Calculated properties

## beta-krypton(II) fluoride
r2SCAN results
remark: doubtful: it includes the strain energy of another functional's geometry
formation energy from the elements: -0.05 eV/atom
experimental value: KrF2 (solid): formation enthalpy 18.8 kJ/mol (298 K)

## FePt2Cd in No. 123
N12 results
formation energy from the elements: -0.24 eV/atom

## MgIn2SiTeSe3 in No. 8
PBEsol results
formation energy from the elements: -0.49 eV/atom

## Ti5Mg2 in No. 12
r2SCAN results
formation energy from the elements: 0.17 eV/atom

## MoMn3Se4 in No. 215
SOGGA results
remark: doubtful
formation energy from the elements: -0.25 eV/atom

## Ag2SnSSe2 in No. 36
PET-OMAD-S (machine-learned potential) results
formation energy from the elements: -0.20 eV/atom

## As4GeS8 in No. 216
LDA results
formation energy from the elements: -0.25 eV/atom

## SrPbHf2O6 in No. 51, Pmma order with 67% unlike pairs
MACE-MPA-0 (machine-learned potential) results
formation energy from the elements: -3.14 eV/atom

## Ni3Pd3Ga2 in No. 47
PBEsol results
formation energy from the elements: -0.36 eV/atom

## RbBaRhF6 in No. 216
LDA results
formation energy from the elements: -3.03 eV/atom

## Cd3Y3RhCuZn in No. 190
r2SCAN results
formation energy from the elements: -0.48 eV/atom

## MgHgZn3S5 in No. 44
WC results
formation energy from the elements: -0.92 eV/atom

## Tl8Al in No. 139
LDA results
formation energy from the elements: 0.07 eV/atom

## Zn3InAlSe6 in R3
MACE-MPA-0 (machine-learned potential) results
formation energy from the elements: -0.71 eV/atom

## Mn2CuGaN in No. 123
PET-OMat-S (machine-learned potential) results
remark: not the ground state
formation energy from the elements: -0.15 eV/atom

## Ba3In2Se6 in I4/mmm
vdW-DF-C09 results
formation energy from the elements: -1.43 eV/atom